At the PBE0-D3(BJ)/SMD//B3LYP-D4 level, the aqueous cleavage of the Si-Si bond of Si(SiH3)(PH2)(OH)-SiH3 (a cluster model of silicon with phosphorus) by HF2⁻ (3 further explicit waters, etchant at 1 mol/L, an alternative to the lowest path found, associative path) (remark: this method missed its lab check) shows a Gibbs energy barrier at 25 °C (largest rise from the reactants or any minimum reached first) of 78.0 kJ/mol.

At the optB88-vdW//rev-vdW-DF2 level, SiH$_{3}$ on Rh(111) in the presence of preadsorbed acac (1.3 ligands/nm²) (1.57 nm² cell, acac: acetylacetonate) (remark: the same calculation in rev-vdW-DF2 missed its lab check on clean surfaces; a bond is so stretched that an adsorbate may be little more than its pieces; an adsorbed state may be short-lived) shows a formation energy (against SiH4(g) and H2(g)) of -1.99 eV.

At the r²SCAN+rVV10 on rev-vdW-DF2 geometries level, an ordered monolayer of the thiol C2H6S (R-SH → RS* + ½ H2, R = ethyl) on bare (100)-oriented copper surface (4.51 molecules per nm², 2 per cell) (remark: not checked against measurements) shows a work function of the uncoated surface of 4.65 eV.

According to r²SCAN on r²SCAN+rVV10 geometries, a surface Ir atom (bonded to 9 Ir, and to O of the adsorbate; 1.2 Å below the adsorbate-free surface's top heavy atom) beside intact adsorbed Mo(CO)6 on Ir(111), with a quarter layer of O in fcc hollows (2×2) (coverage 0.98 per nm²) (remark: partly dissociated, with a bond stretched by over 18%; at best metastable, as a reacted form is lower; a bond of the surface opens) has a Bader charge of Ir (ground state) of 0.10 e and a Bader charge of Ir (with the core hole, counting its charge) of -0.06 e.

According to DFT-r2SCAN, the V$_{Sc}$ defect in cubic Sc$_{2}$O$_{3}$ (charge -3, on the Sc site with 6 O at 2.12 Å) has a Bader charge of O (mean over 6 atoms 2.4 Å from the defect's centre) of -1.31 e, a Bader charge of Sc (mean over 6 atoms 3.2 Å from the defect's centre) of 2.06 e and a Bader charge of Sc (mean over 4 atoms 3.7 Å from the defect's centre) of 2.05 e.

According to transition-state theory on r²SCAN+rVV10, bis(ethylcyclopentadienyl)ruthenium adsorbed on a full inhibitor layer of (tert-butyl)(dimethylamino)dimethylsilane (bound by SiMe2(tBu)(NMe2) + H* → SiC6H15* + C2H7N; 0.7 per nm²) on methylated amorphous SiO$_{2}$ as a model for SiOCH, with 2.8 Si–CH$_{3}$ nm⁻² and 1.4 OH nm⁻² (1.45 nm² cell, gas at 10 Pa) (remark: not checked against measurements; one patch of a glass that a learned potential made; the slab may have a lower form; with estimated vibrations) has a log10 of the equilibrium fractional coverage by the intact molecule, ignoring reactions (250 °C) of -7.4.

According to scalar-relativistic r²SCAN, the free, non-ionized rubidium atom (lowest spin-unrestricted state found) has a net number of unpaired spins of 1 and a highest occupied orbital energy of -2.49 eV.

According to RPBE on r²SCAN+rVV10 geometries, one K atom on free-standing graphene with a V$_{1}$ defect (single C vacancy) (remark: the same calculation in r2SCAN+rVV10 missed its lab check) has a binding energy (at its deepest site, against the free atom, positive if bound) of 2.02 eV, an energy relative to the free atom (at the transition state for passing through) of 6.75 eV, an energy relative to an adatom on the pristine sheet (at its deepest site) of -1.13 eV and an energy relative to an adatom on the pristine sheet (at the transition state for passing through) of 7.63 eV.

According to r²SCAN-D4/SMD//B3LYP-D4, the SiON wet-etch step in which OH⁻ cleaves the Si-N bond of the model cluster Si(NHSiH$_{3}$)(OSiH$_{3}$)(OH)-NHSiH$_{3}$ in water (3 further explicit waters, etchant at 1 mol/L, associative path) (remark: this method missed its lab check; the change with temperature is unreliable; ωB97M-V's Si-N barriers are far below those from measured etch rates) has a log10 of the Eyring rate per bond in s⁻¹ (80 °C, 1 mol/L of etchant) of 6.0.

According to RPBE-D3//r²SCAN+rVV10, MoCl$_{5}$ precursor or reactant on a fluorinated monoclinic HfO$_{2}$($\bar{1}$11) surface with 18.3 fluorine atoms per nm² (coverage 0.76 per nm², intact) (remark: not checked against measurements; the surface is metastable, as it has a lower form; a bond of the surface opens) has an adsorption energy (negative if bound) of -0.31 eV.

According to LC-ωPBE-D3(BJ)/SMD//B3LYP-D4, the aqueous cleavage of the Si-N bond of Si(SiH3)(NH2)2-NHSiH3 (a cluster model of silicon-rich nitride) by acid hydrolysis with H3O⁺ (3 further explicit waters, etchant at 1 mol/L, associative path) (remark: this method missed its lab check) has a Gibbs energy of the reactant complex relative to the separated reactants (25 °C) of -15.0 kJ/mol, a Gibbs energy of the first transition state relative to the separated reactants (Si-O forms, 25 °C) of 1.3 kJ/mol, a Gibbs energy of the first intermediate relative to the separated reactants (adduct, 25 °C) of -18.9 kJ/mol, a Gibbs energy of the second intermediate relative to the separated reactants (adduct, 25 °C) of 3.6 kJ/mol, a Gibbs energy of the third intermediate relative to the separated reactants (adduct, 25 °C) of -44.8 kJ/mol and a Gibbs energy of the product complex relative to the separated reactants (25 °C) of -92.0 kJ/mol.

According to CCSD(T)//ωB97X-D3(BJ), gaseous 2-C4F6 (name: hexafluoro-2-butyne) (remark: not checked against measurements) has an anion vertical detachment energy of 2.17 eV.

According to LAK on r²SCAN geometries, an O atom (bonded to 2 In and 1 Ga; 2.68 Å from the defect) at an O vacancy holding one H (charge +1; as H on metal; the missing O was bonded to 4 In; nearest metals In at 2.1 Å, In at 2.2 Å, In at 2.3 Å, Ga at 3.3 Å and In at 3.6 Å) in amorphous In-Ga oxide (In:Ga = 1:2) (remark: such values missed their lab check; a learned potential made the glass) has a quadrupole coupling C_Q of ¹⁷O of 3.74 MHz.

According to r²SCAN with half a core hole, an O atom (neighbours Ga at 1.82 Å (which has 4 O), Zn at 1.99 Å (5 O), In at 2.08 Å (6 O); 3.38 Å from the defect) at an O vacancy (charge 0; the missing O was bonded to 1 In and 2 Ga; nearest metals Ga at 1.5 Å, In at 1.7 Å, Ga at 2.9 Å, In at 3.0 Å and Zn at 3.2 Å) in a-In–Ga–Zn–O with cation ratio In:Ga:Zn = 4:2:3 (1 eV broadening, energy scale calibrated to ZnO's measured peak) (remark: such values missed their lab check; a learned potential made the glass) has an onset of the O K-edge absorption (where the cross-section reaches 0.25 Mb) of 531.92 eV, a centroid of the O K-edge absorption (over 528 to 548 eV) of 539.01 eV, a peak energy of the O K-edge absorption (1st of 3 peaks) of 533.9 eV, a peak energy of the O K-edge absorption (2nd of 3 peaks) of 536.2 eV and a peak energy of the O K-edge absorption (3rd of 3 peaks) of 540.9 eV.

At the DFT-r2SCAN level, La-doped monoclinic Hf$_{0.5}$Zr$_{0.5}$O$_{2}$ (P21/c) with La on 6.25% of cation sites and charge-compensating vacancies on 1.56% of O sites (stress-free, one quasi-random Hf15Zr15La2O63 cell) shows a mean static permittivity (at fixed strain) of 19.7, a lowest principal static permittivity (at fixed strain) of 16.5, a middle principal static permittivity (at fixed strain) of 20.7 and a highest principal static permittivity (at fixed strain) of 22.0.

At the r²SCAN+rVV10 level, a bilayer of H-WSTe (S-W-Te from the bottom) on WSe2 midway between AbA BaB and AbA CbC stacking (sites lettered from the bottom, anions in capitals, strained to a common lattice) (remark: not checked against measurements) shows an energy relative to AbA BaB stacking of 19.80 meV per unit cell, an interlayer spacing between the facing atomic planes of 3.282 Å and an electrostatic potential step (vacuum above minus below) of 1403.9 mV.

At the DFT-r2SCAN level, tetragonal P42/nmc Hf$_{0.5}$Zr$_{0.5}$O$_{2}$ with Al and Ta substituting 6.25% and 6.25% of the cations, respectively (clamped to the polar phase's (001) plane at +2% biaxial strain, in its own lowest orientation, one quasi-random Hf14Zr14Al2Ta2O64 cell) (remark: not checked against measurements; the tetragonal cell is distorted, and is tetragonal only on average) shows a mean optical permittivity of 4.70.

At the PBE0-D3(BJ) on r²SCAN+rVV10 geometries level, the reaction Al-N + H2O → Al-OH + H-N of one molecule with one Al-N bond in Al$_{3}$O$_{3}$N (amorphous) (mean over 3 typical bonds) (remark: the same calculation in r2SCAN+rVV10 missed its lab check on reaction energies; a learned potential made the glass; the search is unsure in glasses with a metal; many such bonds gave no path; at some sites the attacked bond doesn't fully break) shows a reaction energy (from the free gas and the empty glass, negative if favourable) of 0.38 eV.

At the ωB97M-V/C-PCM//B3LYP-D4 level, the aqueous cleavage of the Si-B bond of SiH2(OH)-BH3⁻ (a cluster model of boron-doped silicon) by HF (3 further explicit waters, etchant at 1 mol/L, direct path with no adduct) (remark: this method missed its lab check) shows a Gibbs energy barrier at 25 °C (largest rise from the reactants or any minimum reached first) of 77.2 kJ/mol and a log10 of the Eyring rate per bond in s⁻¹ (25 °C, 1 mol/L of etchant) of -0.7.

According to LDA on r²SCAN+rVV10 geometries, polar orthorhombic Pca2₁ ZrO$_{2}$ with La on an Zr site paired with a vacant O site at the 180° domain wall on (010) (with the tetragonal pattern kept and the polar layers in register, charge +1, defect at (0, 0, 0) and (-0.25, -0.25, 0.25) of the non-polar parent's cell, 3-fold O site, one defect per 54 Å² of wall, wall moving with oxygen staying in its cation tetrahedron) (remark: not checked against measurements) has a barrier for the same area of wall without the defect of 0.174 eV.

According to scalar-relativistic r²SCAN, an isolated neutral As–I atom pair (lowest electronic state found, spin-unrestricted) has an expectation value of S² (2.2 Å apart) of 2.01 and an expectation value of S² (2.4 Å apart) of 2.01.

According to DFT-r2SCAN, Bi segregant at the coincidence interface between Cu(111) and β-Si$_{3}$N$_{4}$(0001) (substituting on the most open Cu site, one solute atom per 0.50 nm², matched at 9:1 surface cells, rotated by 0°, Si3N4 strained by -0.3% and -0.3%) (remark: not checked against measurements; an idealized interface, with no sites tried inside the Si3N4) has a segregation energy from a substitutional site in bulk Cu (negative if bound) of -0.95 eV.

According to rev-vdW-DF2//r²SCAN+rVV10, the reaction ZrCl3* + F* → Zr vacancy + ZrFCl3(g) at a top Zr atom (originally bonded to already come out onto the surface, 6.4 Å from its site, and has 6 F) on fluorinated ($\bar{1}$11)-oriented slab of monoclinic ZrO$_{2}$ with 18.0 × 10¹⁴ fluorine atoms per cm² (in a rebuilt form of the surface, 1.33 nm² cell) (remark: not checked against measurements; the surface has many rebuilt forms, and lower ones may exist; the surface is metastable, as it has a lower form) has a desorption energy of the etch product of 1.90 eV.

At the RPBE ΔSCF on r²SCAN+rVV10 geometries level, a C atom (bonded to 3 H and Si; one of 4 alike) of intact adsorbed SiMe4 on bare RuAl(110) (coverage 1.00 per nm²) (remark: its lab check passed, but had no case like this; the hole is probably overscreened in this small cell; a charge-transfer final state, so the main line may lie higher) shows a core-level C 1s binding energy (from the Fermi level, calibrated to one measured line) of 284.86 eV.